compound & symmetry & functional & remark & ΔE$_{f}$ [eV per atom] \\
\hline
Ni2PdO4 & Cmmm & hybrid DFT (HSE06) & not the ground state & -0.96 \\